non-crystalline Ta2O5, one N2 molecule
functional: r2SCAN on r2SCAN+rVV10 geometries
remark: not checked against measurements; a learned potential made the glass
solution energy at the most stable site (relative to the free gas, negative if bound, median of 5 cells): 0.47 eV

NiSi2 (Fm-3m), oxygen displaced off-center from the nickel lattice site
functional: LAK + defect scattering theory
remark: not checked against measurements; the real crystal may never be dilute in its defects
dρ_0/dc (c → 0): 37.4 μΩ cm per at.%

polar orthorhombic (Pca21) HfO2 with Y on 3.12% of the cation sites, Gd on 3.12% of the cation sites and compensating vacancies on 1.56% of the O sites, stress-free, one quasi-random Hf30YGdO63 cell, uniform polarization reversal with the polar and spacer layers swapping roles
functional: r2SCAN+rVV10
average anion displacement during polarization switching, measured against the cations: 0.535 Å
effective anion charge averaged over the switching path: -1.94 e

pair of neutral In and Bi atoms in vacuum, unrestricted formalism, lowest electronic state obtained
functional: scalar-relativistic r2SCAN
twice the total spin projection (2S_z) at 1.8 Å: 0.00
twice the total spin projection (2S_z) at 2 Å: 0.00
twice the total spin projection (2S_z) at 2.2 Å: 2
twice the total spin projection (2S_z) at 2.4 Å: 2
twice the total spin projection (2S_z) at 2.6 Å: 2

pair of neutral Li and Cr atoms in vacuum, collision: head-on, energy: CM frame, electronic state: lowest found
functional: scalar-relativistic Hartree-Fock
remark: not checked against measurements
turning-point distance for a collision energy of 1000 eV: 0.2577 Å
turning-point distance for a collision energy of 3000 eV: 0.1445 Å

an isolated pair of neutral Ti and Ba atoms, lowest electronic state found, relative to the separate atoms
functional: scalar-relativistic LDA
remark: not checked against measurements
interatomic potential at 1.3 Å: 48.68 eV
interatomic potential at 1.4 Å: 31.88 eV
interatomic potential at 1.5 Å: 20.65 eV
interatomic potential at 1.6 Å: 13.04 eV
interatomic potential at 1.8 Å: 4.451 eV
interatomic potential at 2 Å: 0.704 eV

amorphous InGaZnO4 with a low mass density of 4.75 g cm⁻³, O atom (of a hydroxyl; neighbours Zn at 2.01 Å (which has 4 O), Ga at 2.15 Å (5 O), In at 2.30 Å (5 O); H at 0.993 Å; 0.99 Å from the defect) at interstitial H (charge +1; as a hydroxyl; nearest metals Zn at 2.5 Å, Ga at 2.6 Å, Zn at 2.6 Å, In at 2.6 Å and In at 2.8 Å)
functional: r²SCAN
remark: such values missed their lab check; a learned potential made the glass
electric quadrupole coupling constant C_Q of the O-17 nucleus: -4.10 MHz
η_Q: 0.40

amorphous Ga-Zn oxide (Ga:Zn = 1:5), Zn atom (neighbours O at 1.89, 1.93, 1.94 and 2.02 Å; nearest metal Ga at 2.95 Å; 3.18 Å from the defect) at an O vacancy (charge +1; the missing O was bonded to 2 Ga and 1 Zn; nearest metals Ga at 1.4 Å, Ga at 1.7 Å, Zn at 2.6 Å, Zn at 3.1 Å and Zn at 3.2 Å)
functional: r²SCAN
remark: not checked against measurements; a learned potential made the glass; the structure isn't a minimum in HSE06; the isotropic part lacks core polarization; this form is never the stable one in HSE06
isotropic part of the ⁶⁷Zn hyperfine interaction: -4.8 MHz
smallest-magnitude ⁶⁷Zn A-tensor principal component: -4.6 MHz
⁶⁷Zn hyperfine coupling A_yy (intermediate-magnitude principal value): -4.8 MHz
⁶⁷Zn HFC tensor principal value of greatest magnitude: -5.0 MHz